DFT results

Compound  System  Method  q$_{IAO}$(Bi) [e]  Intrinsic atomic orbital charge on the ethylenediaminetetraacetate ligand [e]  Mean IAO partial charge on the H₂O ligands [e]  net atomic charge of the most positive H from IAO population analysis [e]
[Bi(C$_{10}$H$_{12}$N$_{2}$O$_{8}$)(H$_{2}$O)$_{2}$]⁻ anion in water  dodecahedral, singlet, ligand bound by 2 amine N and 4 carboxyl O; ligand, in any protonation state: ethylenediaminetetraacetate  ωB97M-V/SMD//B3LYP-D4 with no outer waters  1.66  -2.80  0.07  0.419